At the HSE06-D3(BJ)//r²SCAN+rVV10 level, the reaction O-SiH2(NEt2)* + OH → O-SiH(NEt2)* + H2O (hydrogen abstraction by a radical; following O-H* + SiH2(NEt2)2 → O-SiH2(NEt2)* + HNEt2; the grafted Si is bonded to one O of the surface) on α-cristobalite SiO2(101) with 4.9 single silanols per nm² (1.63 nm² cell) (remark: not checked against measurements) shows a reaction energy after byproduct desorption, relative to the separated reactants of -1.23 eV, a ΔE (separated reactants → adsorbed products, before desorption) of -1.81 eV and a desorption energy of the gaseous byproduct of 0.58 eV.
At the HSE06 on r²SCAN geometries (VASP) level, As substituting for Sb at an intrinsic stacking fault (ISF) on (111) in InSb (F-43m) (charge 0, relative to its site in the bulk) (remark: not checked against measurements) shows an E_site (hexagonal stacking, 0.5 Å from the fault midplane toward the anion face) of 0.009 eV, a relative energy of the site with local hexagonal stacking 3.3 Å from the fault midplane on the cation-face side of 0.008 eV and a site energy E_site in cubic (ABC) stacking at a distance of 4.3 Å from the central plane of the fault in the anion-face direction of 0.006 eV.
At the r²SCAN+rVV10 level, lone gold atom on a free-standing one-layer 1T-HfS2 membrane with one missing S atom in the top face (remark: not checked against measurements) shows an activation energy for passing through the sheet from above, starting from the landing site of 4.05 eV and an energy barrier for penetration through the sheet from below, measured from the landing site of 0.99 eV.
According to PBEsol ΔSCF on HSE06 geometries, a Hf atom (bonded to 6 O at 2.08 to 2.76 Å and 1 Al at 3.09 Å; 2.1 Å from the defect's centre; 0.4 Å into the amorphous HfO2 from the interface) at an O vacancy (charge -2; 0.5 Å into the amorphous Al2O3 from the interface) in a stack of amorphous HfO2 on an amorphous Al2O3 substrate (remark: atoms' shifts narrowly missed their lab check; one small model of the interface; the frozen core made Hf's shifts 21% too large in test molecules) has a core-level shift (CLS) of Hf 4f from its mean binding energy inside the pristine (defect-free) amorphous HfO2 of -1.08 eV, an initial-state component of the Hf 4f binding-energy shift, referenced to the average peak position inside the pristine a-HfO2 of -0.50 eV and a screening contribution to the Hf 4f binding-energy shift with respect to the average inside the a-HfO2 without the defect of -0.58 eV.
At the r²SCAN+rVV10 level, the reaction Si-H + NH3 → Si-NH2 + H2 of one molecule with one Si-H bond in hydrogenated amorphous silicon carbonitride (a-SiCN:H, 21 at.% H, Si46N32C26H28 cell) (at one 1.49 Å bond picked for a low transition state, with the attacked Si bonded to 1 H and 3 C, and the leaving H to 1 Si) (remark: this method missed its lab check on reaction energies; the glass is a bond-switching model; this glass's gap and easiest reactions may be those of defects) shows a reaction energy E_rxn (w.r.t. the isolated molecule and bare glass, by-product outgassed, negative if downhill) of -0.59 eV.
According to ωB97X-D3(BJ), gaseous Mo(PMe3)2⁺ (sextet, cation of: bis(trimethylphosphine)molybdenum) has a distance from central Mo to ligand P of 2.568 angstrom and a θ_P-Mo-P of 180 °.
At the harmonic transition-state theory on rev-vdW-DF2 level, cyclo[C(CH2CH3)CH2CH2CH2CHCH]* → cyclo[C(CH2CH3)CH2CH2CHCHCH]* + H* on Ru(10-15) (remark: this method missed its lab check on barriers) shows a log10 k_fwd (s⁻¹) at 200 °C of 10.8, a log10 k_fwd (s⁻¹) at 300 °C of 11.3, a log10 k_fwd (s⁻¹) at 400 °C of 11.7 and a base-10 logarithm of the per-site reverse rate constant in s⁻¹ at 300 °C and unit coverages of 6.4.
According to CCSD(T)//ωB97X-D3(BJ), the gas-phase dissociation AsH(iPr) → AsH + iPr (remark: not checked against measurements) has a dissociation energy at 0 K of 2.26 eV.
At the LAK ΔSCF on r²SCAN geometries level, an O atom (neighbours Ga at 1.88 Å (which has 4 O), Ga at 2.00 Å (5 O), In at 2.18 Å (5 O), In at 2.28 Å (5 O); 2.24 Å from the defect) at an O vacancy (charge 0; the missing O was bonded to 3 In; nearest metals In at 1.7 Å, In at 2.1 Å, In at 2.4 Å, Ga at 2.9 Å and Ga at 3.5 Å) in amorphous InGaZnO4 (cooled at 3 K/ps) (remark: not checked against measurements; a learned potential made the glass) shows an O 1s BE shift vs. mean O BE of the defect-free film of 0.56 eV.
According to transition-state theory on r²SCAN+rVV10, the reaction Mo(MeCp)(CO)2(NO) → O* + C8H7MoNO2* (Mo(MeCp)(CO)2(NO) = dicarbonyl(methylcyclopentadienyl)(nitrosyl)molybdenum) on bare W(110) (1.13 nm² cell, gas at 10 Pa) (remark: this method missed its lab check on sticking probabilities; an upper limit; no saddle was found; the adsorbed molecule has a nearly broken bond) has a log10(net TOF / s⁻¹) at 150 °C, without competing reactions of 4.2, a log10(net TOF / s⁻¹) at 250 °C, without competing reactions of 4.2, a log10(net TOF / s⁻¹) at 350 °C, without competing reactions of 4.1 and a log10(net TOF / s⁻¹) at 450 °C, without competing reactions of 4.1.
At the r²SCAN ΔSCF level, a Zn atom (neighbours O at 1.91, 1.92, 2.04 and 2.39 Å; nearest metal Zn at 2.97 Å; 2.15 Å from the defect) at an O vacancy (charge +2; the missing O was bonded to 1 In, 1 Ga and 1 Zn; nearest metals Zn at 2.1 Å, Ga at 2.7 Å, In at 2.9 Å, Zn at 3.4 Å and Ga at 3.5 Å) in amorphous multicomponent oxide with In, Ga and Zn cations in a mole ratio of 1:2:1 (remark: not checked against measurements; a learned potential made the glass; includes a lasting rearrangement of the glass; without the cell's charged background, about 0.2 eV higher per unit of positive charge) shows a Zn 2p BE shift vs. mean Zn BE of the defect-free film of 0.69 eV.
At the scalar-relativistic ωB97M-V level, an isolated pair of neutral Li and Na atoms (lowest electronic state found, head-on collision, by centre-of-mass energy) (remark: not checked against measurements) shows a closest-approach distance at 1000 eV of 0.1811 angstrom and a closest-approach distance at 3000 eV of 0.0927 angstrom.
At the ωB97M-V//ωB97X-D3(BJ) level, the reaction W(PF3)2(g) + e⁻ → W(PF3)(g) + PF3⁺(g) + 2e⁻ (remark: not checked against measurements; a ground state's spin is unsure) shows a thermochemical threshold at 0 K of 13.06 eV.
At the GGA-PBEsol level, polar orthorhombic (Pca21) HfO2 with N on 3.12% of the anion sites and compensating vacancies on 1.56% of the O sites (stress-free, Hf32O61N2 cell, uniform polarization reversal with oxygen crossing the cation planes, through Pbcm) (remark: not checked against measurements) shows a ΔE_sw (switching barrier) of 177.2 meV per formula unit, an energy difference between the reversed and initial states at fixed dopant positions of 19.9 meV per formula unit and a ½ΔP on switching, c-axis component of 67.2 μC/cm2.
At the harmonic transition-state theory on r²SCAN+rVV10//rev-vdW-DF2 level, the reaction Al(Me-amd)Cl* → AlCl* + Me-amd* on Al-terminated θ-CuAl2(001) (Me-amd: N,N'-dimethylacetamidinate) (remark: the same calculation in rev-vdW-DF2 missed its lab check on barriers; the saddle has no imaginary mode on a rigid slab) shows a log10 k_fwd (s⁻¹) at 200 °C of 7.6, a log10 k_fwd (s⁻¹) at 300 °C of 8.8, a log10 k_fwd (s⁻¹) at 400 °C of 9.6 and a base-10 logarithm of the per-site reverse rate constant in s⁻¹ at 300 °C and unit coverages of 11.6.
At the transition-state theory on r²SCAN+rVV10 level, the reaction O-H* + Hf(NMe2)4 → O-Hf(NMe2)3* + HNMe2 (Hf(NMe2)4 = tetrakis(dimethylamido)hafnium) at a full inhibitor layer of aniline (bound by aniline + OH* → C6H6N* + H2O; 3.9 per nm²), less one molecule per cell, on OH-terminated amorphous Ta2O5 (4.7 OH nm⁻²) (1.27 nm² cell, gas at 10 Pa) (remark: not checked against measurements; from a constrained structure, not a true saddle; one patch of a glass that a learned potential made; the slab has a lower form; the top may be a constrained point on the way into the layer; with estimated vibrations) shows a log10(net TOF / s⁻¹) at 150 °C, without competing reactions of -1.4, a log10(net TOF / s⁻¹) at 250 °C, without competing reactions of -2.4 and a log10(net TOF / s⁻¹) at 350 °C, without competing reactions of -3.1.